| Crystal | System | Method | Remark | Zero-point-corrected log10 of the reverse reaction rate in s⁻¹ at 125 °C | Zero-point-corrected log10 of the reverse reaction rate in s⁻¹ at 400 °C |
|---|---|---|---|---|---|
| a regular Si-Si bond near the interface of SiO2 on Si(001) (model 3) | 1.6 Å into the Si from interface 1, total charge 0, reaction: Si-Si + H2 → Si-H + H-Si | r²SCAN+rVV10 + transition-state theory with a kT/h prefactor | one path at one site in one model; not checked against measurements | -5.5 | 2.2 |
| a Si dangling bond (backed by three O) near the interface of SiO2 on Si0.75Ge0.25(001) strained to Si | 3.6 Å into the amorphous SiO2 from interface 2, total charge 0, reaction: Si-Cl + H2O → Si-OH + HCl | r²SCAN + transition-state theory with a kT/h prefactor | one path at one site in one model; not checked against measurements | -5.2 | 2.4 |
| O vacancy near the amorphous SiO2/amorphous InGaZnO4 interface (model 2) | 1.8 Å into the amorphous SiO2 from interface 1, total charge 0, reaction: Si-Si + HF → Si-F + H-Si | r²SCAN+rVV10 + transition-state theory with a kT/h prefactor | one path at one site in one model; may include a change elsewhere in the stack; not checked against measurements | -35.1 | -15.2 |